First-principles data

Task: estimate the HSE result for Cs2WBr4F2 [C2/m, no. 12].
Answer: sizes of the largest moments within atomic spheres (W) 0.85 μB

Task: estimate the r2SCAN+U result for RbMnP2O7 [P21/c, no. 14].
Answer: formation energy -2.46 eV per atom

Q: What does r²SCAN give for RbCu(SeO4)2 [C2/m, no. 12]?
A: The net magnetic moment is 0.00 μB per atom.

Task: estimate the r2SCAN + SOC result for C18H32Cl2N12O4Zn [P-1, no. 2].
Answer: valence spin splitting 0.00 meV, valence spin splitting coefficient α 0.00 eV Å, conduction spin splitting 0.00 meV and conduction spin splitting coefficient α 0.00 eV Å